First-principles data

| Formula | Case | Functional | Remark | Adsorption free energy in the harmonic approximation at 200 °C and 10 Pa [eV] | Adsorption free energy in the harmonic approximation at 300 °C and 10 Pa [eV] | Adsorption free energy in the harmonic approximation at 400 °C and 10 Pa [eV] |
|---|---|---|---|---|---|---|
| CH<sub>3</sub>C(CH<sub>2</sub>)CH<sub>3</sub> on the Ru/Si-terminated CsCl-type RuSi(110) surface | - | r2SCAN+rVV10//rev-vdW-DF2 | the same calculation in rev-vdW-DF2 missed its lab check on binding energies | 0.35 | 0.61 | 0.87 |
| AlH2(dmap) adsorbed on Al/Ni-terminated NiAl(110) | dmap: 1-dimethylamino-2-propoxide | rev-vdW-DF2 | this method missed its lab check on binding energies | -0.77 | -0.49 | -0.21 |
| CH<sub>4</sub> on the Al/Rh-terminated (110) surface of RhAl | - | r2SCAN+rVV10//rev-vdW-DF2 | the same calculation in rev-vdW-DF2 missed its lab check on binding energies | 0.64 | 0.79 | 0.93 |
| atomic I adsorbed on Mo/N-terminated β-Mo2N(001) | - | r2SCAN+rVV10//rev-vdW-DF2 | the same calculation in rev-vdW-DF2 missed its lab check on binding energies | -2.99 | -2.78 | -2.58 |
| adsorbed 1,3-C6H8 (cyclohexadiene) on Ni(111) | chd: 1,3-cyclohexadiene | optB88-vdW//rev-vdW-DF2 | the same calculation in rev-vdW-DF2 missed its lab check on binding energies | -0.41 | -0.13 | 0.14 |
| cyclo[CH2CH2CH2CH2CH2CH2] adsorbed on Ru(0001) | - | rev-vdW-DF2 | this method missed its lab check on binding energies | 0.35 | 0.58 | 0.81 |
| MoCl<sub>5</sub>(ads) on Mo<sub>3</sub>Si(110) with Si termination | - | optB88-vdW//rev-vdW-DF2 | the same calculation in rev-vdW-DF2 missed its lab check on binding energies | -2.17 | -1.87 | -1.58 |
| atomic fluorine adsorbed on IrAl(110) exposing both Al and Ir atoms | - | r2SCAN+rVV10//rev-vdW-DF2 | the same calculation in rev-vdW-DF2 missed its lab check on binding energies | -3.30 | -3.10 | -2.90 |
| SiHI3 adsorbed on Si-terminated ZrSi2(021) (axes c < a < b) | - | optB88-vdW//rev-vdW-DF2 | the same calculation in rev-vdW-DF2 missed its lab check on binding energies; some starts fell apart, so it may be short-lived | 0.48 | 0.74 | 1.00 |
| CH<sub>2</sub>CH<sub>2</sub>CH<sub>2</sub>CH<sub>2</sub>CH<sub>2</sub>CH<sub>2</sub>CHCH ring adsorbed on Rh(111) | - | optB88-vdW//rev-vdW-DF2 | the same calculation in rev-vdW-DF2 missed its lab check on binding energies | -0.37 | -0.09 | 0.18 |
| CH2CHCCH adsorbed on Al-terminated θ-CuAl2(001) | - | r2SCAN+rVV10//rev-vdW-DF2 | the same calculation in rev-vdW-DF2 missed its lab check on binding energies | -1.37 | -1.07 | -0.77 |
| SiH<sub>2</sub>Cl<sub>2</sub> on a NiSi(010) surface terminated by both Ni and Si atoms (indexed with b < a < c) | - | r2SCAN+rVV10//rev-vdW-DF2 | the same calculation in rev-vdW-DF2 missed its lab check on binding energies | 0.11 | 0.37 | 0.62 |
| adsorbed SiHF<sub>3</sub> on the Si-terminated (011) facet of PtSi (axes chosen so that b < a < c) | - | rev-vdW-DF2 | this method missed its lab check on binding energies | 0.88 | 1.09 | 1.30 |
| HN(CH<sub>3</sub>)<sub>2</sub> on the Al/Sc-terminated (111) surface of Al<sub>3</sub>Sc | - | r2SCAN+rVV10//rev-vdW-DF2 | the same calculation in rev-vdW-DF2 missed its lab check on binding energies | 0.04 | 0.29 | 0.53 |
| CoI<sub>2</sub> on the Co/Si-terminated (100) surface of CoSi | - | RPBE//rev-vdW-DF2 | the same calculation in rev-vdW-DF2 missed its lab check on binding energies | -1.54 | -1.26 | -0.97 |
| C<sub>2</sub>H<sub>4</sub>(ads) on TaSi<sub>2</sub>(10-12) with Si termination | - | rev-vdW-DF2 | this method missed its lab check on binding energies | 0.21 | 0.47 | 0.73 |
| Co(0001) with adsorbed PF<sub>3</sub> | - | optB88-vdW//rev-vdW-DF2 | the same calculation in rev-vdW-DF2 missed its lab check on binding energies | -0.22 | 0.03 | 0.27 |
| SiHCl3 adsorbed on Si-terminated IrSi(011) (axes b < a < c) | - | optB88-vdW//rev-vdW-DF2 | the same calculation in rev-vdW-DF2 missed its lab check on binding energies | 0.63 | 0.86 | 1.10 |
| H<sub>2</sub>O(ads) on Al<sub>3</sub>Ti(110) with Al termination | - | optB88-vdW//rev-vdW-DF2 | the same calculation in rev-vdW-DF2 missed its lab check on binding energies | 0.56 | 0.77 | 0.98 |
| adsorbed SiBr<sub>4</sub> on the Si termination of C49-TiSi<sub>2</sub>(021) (indexed with a < c < b) | - | optB88-vdW//rev-vdW-DF2 | the same calculation in rev-vdW-DF2 missed its lab check on binding energies | 0.71 | 0.96 | 1.21 |
| Al(CH3)2Cp adsorbed on Al-terminated RuAl(100) | - | r2SCAN+rVV10//rev-vdW-DF2 | the same calculation in rev-vdW-DF2 missed its lab check on binding energies | -0.10 | 0.22 | 0.53 |
| W(110) with adsorbed CH<sub>3</sub>NH<sub>2</sub> | - | RPBE//rev-vdW-DF2 | the same calculation in rev-vdW-DF2 missed its lab check on binding energies | 0.49 | 0.74 | 0.98 |
| Pt(111) with adsorbed CH<sub>2</sub>CHOH | - | RPBE//rev-vdW-DF2 | the same calculation in rev-vdW-DF2 missed its lab check on binding energies | 0.73 | 0.99 | 1.26 |
| SiF<sub>3</sub>I adsorbed on Si-terminated MnP-type RhSi(011) (axes b < a < c) | - | optB88-vdW//rev-vdW-DF2 | the same calculation in rev-vdW-DF2 missed its lab check on binding energies | 0.69 | 0.93 | 1.17 |
| HF adsorbed on Mo/Si-terminated tetragonal MoSi2(110) | - | r2SCAN+rVV10//rev-vdW-DF2 | the same calculation in rev-vdW-DF2 missed its lab check on binding energies | 0.54 | 0.74 | 0.94 |
| Al(CH3CH(CH3)O)Cl2 adsorbed on Al-terminated γ-TiAl(110) | - | RPBE//rev-vdW-DF2 | the same calculation in rev-vdW-DF2 missed its lab check on binding energies | -0.04 | 0.25 | 0.53 |
| SiI3CH2CHCH2 adsorbed on Si-terminated NiSi2(111) | - | optB88-vdW//rev-vdW-DF2 | the same calculation in rev-vdW-DF2 missed its lab check on binding energies | 0.18 | 0.50 | 0.83 |
| WI<sub>3</sub> on Si-terminated tetragonal WSi<sub>2</sub>(112) | - | optB88-vdW//rev-vdW-DF2 | the same calculation in rev-vdW-DF2 missed its lab check on binding energies | -4.36 | -4.06 | -3.77 |
| atomic F adsorbed on Cu(111) | - | r2SCAN+rVV10//rev-vdW-DF2 | the same calculation in rev-vdW-DF2 missed its lab check on binding energies | -3.13 | -2.92 | -2.72 |
| AlF2I adsorbed on Al/Co-terminated CoAl(110) | - | rev-vdW-DF2 | this method missed its lab check on binding energies; a pose with a barely broken bond is lower; some starts fell apart, so it may be short-lived | -0.53 | -0.26 | 0.01 |
| Mo(321) with adsorbed BH<sub>2</sub>Br | - | RPBE//rev-vdW-DF2 | the same calculation in rev-vdW-DF2 missed its lab check on binding energies; some starts fell apart, so it may be short-lived | -0.75 | -0.49 | -0.23 |
| H2O adsorbed on Ir(211) | - | r2SCAN+rVV10//rev-vdW-DF2 | the same calculation in rev-vdW-DF2 missed its lab check on binding energies | 0.16 | 0.36 | 0.56 |